DFT results

HF + CF₃COOH (T = 240 °C, p = 3000 Pa); PySCF (B3LYP, small basis) (remark: the pressure is the additive's, beside 1,000 Pa of HF); helper-assisted transition-state energy on nitride -0.44 eV; relative contribution of the additive-assisted pathway to the total nitride etch rate 0.79; E(TS) on oxide with the co-reactant 0.11 eV; log10 of the nitride etch rate in nm/min -1.64; common logarithm of the selectivity for the nitride 2.53